W3Ta2Ti (space group P2/m), (100) plane strained biaxially by +2.4% by PET-MAD-S 1.6 (machine-learned potential) → strain energy per atom 17.42 meV/atom, mean in-plane stress σ_∥ (positive = tensile) 6.951 GPa
fluorite-type CoSi2, under biaxial strain of -2.25% in the (110) plane, other dimensions fixed by GFN1-xTB (tight binding) (remark: without LO-TO splitting) → top zone-centre optical mode 386 cm⁻¹
SnTe (space group R3m) by LDA → density 6.749 g/cm3, average nearest-neighbor distance 3.111 angstrom, unit-cell parameter a 4.409 angstrom, cell length c 10.80 angstrom, ⟨d_NN⟩ (Sn site, 6-fold coordination) 3.118 angstrom; vs experiment: SnTe (cubic, Fm-3m): density = 6.45 g/cm³
wurtzite SiGe, pressure: 2 GPa by HSE06 → computed lowest direct bandgap 1.205 eV
alpha-Y, [11-20] axis strained by +1.5%, remaining dimensions unchanged by MEAM (force field) (remark: without LO-TO splitting) → top zone-centre optical mode 136 cm⁻¹
InSe, sheet, +4% uniaxial strain along a shortest lattice vector, other dimensions held by HSE06 → electron affinity (EA) 3.6 eV
Sn2Pb3S2Se3 (space group R3m), (001) plane strained biaxially by -1.5% by MACE-MPA-0 (machine-learned potential) → volume 28 Å³ per atom
In4NPAs2 (space group P1), P1 order with 50% unlike pairs by PET-OMat-S (machine-learned potential) → volume 25 Å³ per atom
Y2LiNaTe4 (space group Cm) by r2SCAN → volume 30 Å³ per atom
MgCdSe2 (space group R3m), +1% biaxial strain in the (10-10) plane by r2SCAN → ε(0) 8
CuS (space group P42/mmc), -3% uniaxial strain along [110] by PBEsol → computed energy gap 0.0 eV
ZnMgO2 (space group Pm) by PBEsol → shortest interatomic distance involving Zn 1.965 angstrom
CdSbSnI (space group Pmmn), pressure: 2 GPa by PBE+D3(BJ) → DOS near E_F (about ±0.2 eV) 0.365 states/eV per atom
PdGe (space group F-43m) by PET-OMat-S (machine-learned potential) → E_form 0.0 eV/atom
AlIn3P2Sb2 (space group Amm2) by r2SCAN → G_Hill 29.74 GPa, modulus of elasticity (Hill average) 76.14 GPa, ν_H 0.280, Vickers hardness predicted by an empirical model 4.491 GPa, longitudinal acoustic velocity (polycrystalline average) 4.462 km s⁻¹
Hf6C5N (space group P-3m1) by PBEsol → DOS near E_F (about ±0.4 eV) 0.156 states/eV per atom
GeSi5N8 (space group Pm), -1.5% axial strain in the [010] direction by PBE0@PBE → computed energy gap 6.2 eV
PbSnSe2 (space group R-3m) by PET-OMat-S (machine-learned potential) → volume 29 Å³ per atom
InGaAlN3 (space group P3m1), +3.6% uniaxial strain along [11-20] by PBEsol → average electron effective mass 0.14 mₑ
scheelite-type TcTlO4 by PBEsol (remark: without LO-TO splitting) → top zone-centre optical mode 903 cm⁻¹
AlGaCu3Ce (space group P2/m), (010) plane strained biaxially by -1.2% by LDA → longest Al bond length in the first coordination shell 2.570 angstrom, out-of-plane strain normal to (010) 0.841 %
InNiAuMn (space group P4_2/mmc) by PET-OMat-S (machine-learned potential) → energy relative to the F-43m ordering 16.86 meV/atom
NaCuCl2 (space group P3m1) by PBE+SOC → volume 24 Å³ per atom
ZnHgBa2O4 (space group P2) by LDA → average electron effective mass 0.68 mₑ